First-principles data

According to rMS-RPBEl, ScMoV4 (F-43m) has a formation energy of 0.15 eV per atom.
At the DFT-r2SCAN level, BaScAgTe2Se (Cmcm) shows a hole mass (harmonic mean over directions) of 0.339 m_e, a highest zone-centre vibration of the computed cell of 214.8 cm⁻¹ and an energy of mixing from BaScAgSe3 and BaScAgTe3 in the Cmcm structure of 0.745 meV/atom.